DFT results

transition-state theory on PBE0-D3(BJ) predicts that the gas-phase reaction Si3H8 + H2O → SiH(SiH3)2(OH) + H2 (remark: not checked against measurements; the barrier from the reactants' complex may be much higher) has a log10 of the pseudo-first-order rate coefficient (s⁻¹) at 200 °C under 100 Pa of the co-reactant of -12.7, a log10 of the pseudo-first-order rate coefficient (s⁻¹) at 300 °C under 100 Pa of the co-reactant of -10.0 and a log10 of the pseudo-first-order rate coefficient (s⁻¹) at 400 °C under 100 Pa of the co-reactant of -8.1.
transition-state theory on PBE0-D3(BJ) gives the gas-phase reaction ZrCp2Cl2 + H2O → ZrCpCl2(OH) + CpH (remark: not checked against measurements; the barrier from the reactants' complex may be much higher) a log10 of the pseudo-first-order rate coefficient (s⁻¹) at 200 °C under 100 Pa of the co-reactant of -7.0, a log10 of the pseudo-first-order rate coefficient (s⁻¹) at 300 °C under 100 Pa of the co-reactant of -5.3 and a log10 of the pseudo-first-order rate coefficient (s⁻¹) at 400 °C under 100 Pa of the co-reactant of -4.1.
transition-state theory on r2SCAN-D4//PBE0-D3(BJ) gives the gas-phase reaction Te(tBu)2 + HF → Te(tBu)F + isobutane (remark: not checked against measurements; the barrier from the reactants' complex may be much higher) a log10 of the pseudo-first-order rate coefficient (s⁻¹) at 200 °C under 100 Pa of the co-reactant of -15.4, a log10 of the pseudo-first-order rate coefficient (s⁻¹) at 300 °C under 100 Pa of the co-reactant of -12.2 and a log10 of the pseudo-first-order rate coefficient (s⁻¹) at 400 °C under 100 Pa of the co-reactant of -9.9.
transition-state theory on ωB97M(2)//PBE0-D3(BJ) predicts that the gas-phase reaction La(OiPr)3 + NH3 → La(NH2)(OiPr)2 + iPrOH (remark: not checked against measurements; the saddle lies below the separated products; the reactants first form a complex; the barrier from the reactants' complex may be much higher) has a log10 of the pseudo-first-order rate coefficient (s⁻¹) at 200 °C under 100 Pa of the co-reactant of -1.0, a log10 of the pseudo-first-order rate coefficient (s⁻¹) at 300 °C under 100 Pa of the co-reactant of 0.8 and a log10 of the pseudo-first-order rate coefficient (s⁻¹) at 400 °C under 100 Pa of the co-reactant of 2.1.
transition-state theory on ωB97M-V//PBE0-D3(BJ) gives the gas-phase reaction Zn(NEt2)2 + H2S → Zn(NEt2)(SH) + HNEt2 (remark: not checked against measurements; the reactants first form a complex; the barrier from the reactants' complex may be much higher) a log10 of the pseudo-first-order rate coefficient (s⁻¹) at 200 °C under 100 Pa of the co-reactant of 2.3, a log10 of the pseudo-first-order rate coefficient (s⁻¹) at 300 °C under 100 Pa of the co-reactant of 2.3 and a log10 of the pseudo-first-order rate coefficient (s⁻¹) at 400 °C under 100 Pa of the co-reactant of 2.3.
transition-state theory on PBE0-D3(BJ) predicts that the gas-phase reaction Sr(Me-amd)2 + H2O → Sr(OH)(Me-amd) + HMe-amd (Me-amd: N,N'-dimethylacetamidinato) (remark: not checked against measurements; the saddle lies below the separated products; the reactants first form a complex; the barrier from the reactants' complex may be much higher) has a log10 of the pseudo-first-order rate coefficient (s⁻¹) at 200 °C under 100 Pa of the co-reactant of 5.4, a log10 of the pseudo-first-order rate coefficient (s⁻¹) at 300 °C under 100 Pa of the co-reactant of 6.1 and a log10 of the pseudo-first-order rate coefficient (s⁻¹) at 400 °C under 100 Pa of the co-reactant of 6.6.
transition-state theory on PBE0-D3(BJ) gives the gas-phase reaction BEt3 + HF → BEt2F + C2H6 (remark: not checked against measurements; the barrier from the reactants' complex may be much higher) a log10 of the pseudo-first-order rate coefficient (s⁻¹) at 200 °C under 100 Pa of the co-reactant of -4.8, a log10 of the pseudo-first-order rate coefficient (s⁻¹) at 300 °C under 100 Pa of the co-reactant of -3.4 and a log10 of the pseudo-first-order rate coefficient (s⁻¹) at 400 °C under 100 Pa of the co-reactant of -2.5.
transition-state theory on ωB97M(2)//PBE0-D3(BJ) gives the gas-phase reaction TaI5 + HF → TaFI4 + HI (remark: not checked against measurements; the barrier from the reactants' complex may be much higher) a log10 of the pseudo-first-order rate coefficient (s⁻¹) at 200 °C under 100 Pa of the co-reactant of 1.3, a log10 of the pseudo-first-order rate coefficient (s⁻¹) at 300 °C under 100 Pa of the co-reactant of 1.6 and a log10 of the pseudo-first-order rate coefficient (s⁻¹) at 400 °C under 100 Pa of the co-reactant of 1.8.
transition-state theory on CCSD(T)//PBE0-D3(BJ) predicts that the gas-phase reaction HfBr4 + H2S → HfBr3(SH) + HBr (remark: not checked against measurements; the barrier from the reactants' complex may be much higher) has a log10 of the pseudo-first-order rate coefficient (s⁻¹) at 200 °C under 100 Pa of the co-reactant of -4.9, a log10 of the pseudo-first-order rate coefficient (s⁻¹) at 300 °C under 100 Pa of the co-reactant of -3.5 and a log10 of the pseudo-first-order rate coefficient (s⁻¹) at 400 °C under 100 Pa of the co-reactant of -2.4.
transition-state theory on CCSD(T)//PBE0-D3(BJ) gives the gas-phase reaction In(Me-amd) + H2O → In(OH) + HMe-amd (Me-amd: N,N'-dimethylacetamidinato) (remark: not checked against measurements; the saddle lies below the separated products; the reactants first form a complex; the barrier from the reactants' complex may be much higher) a log10 of the pseudo-first-order rate coefficient (s⁻¹) at 200 °C under 100 Pa of the co-reactant of 3.8, a log10 of the pseudo-first-order rate coefficient (s⁻¹) at 300 °C under 100 Pa of the co-reactant of 3.5 and a log10 of the pseudo-first-order rate coefficient (s⁻¹) at 400 °C under 100 Pa of the co-reactant of 3.3.
transition-state theory on ωB97M(2)//PBE0-D3(BJ) predicts that the gas-phase reaction Sb(NEt2)3 + NH3 → Sb(NH2)(NEt2)2 + HNEt2 (remark: not checked against measurements; the barrier from the reactants' complex may be much higher) has a log10 of the pseudo-first-order rate coefficient (s⁻¹) at 200 °C under 100 Pa of the co-reactant of -7.5, a log10 of the pseudo-first-order rate coefficient (s⁻¹) at 300 °C under 100 Pa of the co-reactant of -5.8 and a log10 of the pseudo-first-order rate coefficient (s⁻¹) at 400 °C under 100 Pa of the co-reactant of -4.6.
transition-state theory on ωB97M-V//PBE0-D3(BJ) gives the gas-phase reaction Zr(OEt)4 + H2O → Zr(OH)(OEt)3 + EtOH (remark: not checked against measurements; the saddle lies below the separated products; the reactants first form a complex; the barrier from the reactants' complex may be much higher) a log10 of the pseudo-first-order rate coefficient (s⁻¹) at 200 °C under 100 Pa of the co-reactant of 2.7, a log10 of the pseudo-first-order rate coefficient (s⁻¹) at 300 °C under 100 Pa of the co-reactant of 2.6 and a log10 of the pseudo-first-order rate coefficient (s⁻¹) at 400 °C under 100 Pa of the co-reactant of 2.5.